Within HSE06 on r²SCAN geometries, a Ga atom (with a share of the trapped electrons; neighbours O at 1.89, 1.90 and 2.03 Å; nearest metal In at 2.62 Å; 2.48 Å from the defect) at interstitial H (charge -1; as a hydroxyl; nearest metals Ga at 2.5 Å, Ga at 2.5 Å, Ga at 2.6 Å, Ga at 2.6 Å and Ga at 3.0 Å) in amorphous In-Ga oxide (In:Ga = 1:5) (remark: such values missed their lab check; a learned potential made the glass; metals trap two of the electrons, and in HSE06 such forms are almost never as stable as charge +1) is found to have a ⁷¹Ga C_Q of 25.8 MHz and an EFG tensor asymmetry of 0.86.

Sc diffusion by exchange with a vacancy in copper (Cu) (space group Fm-3m, cubic) (on the Cu sublattice, in a pair with one Cu vacancy) was studied in optB86b-vdW on r²SCAN geometries (remark: the same calculation in r2SCAN missed its lab check on differences between solutes), where its diffusion activation energy at the equilibrium vacancy concentration equals 1.56 eV and its E_a for diffusion at constant c_v equals 0.42 eV.

Within optB86b-vdW on r²SCAN geometries, Al diffusion by exchange with a vacancy in titanium disilicide (TiSi2) (space group Cmcm, orthorhombic) (on the Si site, paired with a V_Si, axes a < c < b) (remark: not checked against measurements; activation energies built on it missed their lab check) is found to have a migration barrier E_m (∥ [100]) of 0.62 eV, an in-plane (010) migration barrier, upper bound of 0.63 eV, an upper-bound activation energy for migration in three dimensions of 1.89 eV and a maximum saddle-point energy of the dopant-moving jumps, with the lowest dopant–vacancy pair as zero of 0.37 eV.

Within PBE0-D3(BJ)//ωB97X-D3(BJ), the product complex (PC) for HfCl3F + HCl → HfCl4 + HF (protolysis, gas phase) (2S+1 = 1) (remark: not checked against measurements) is found to have a H(298 K) − ΣH(free reactants, 298 K) of -5.6 kJ mol⁻¹.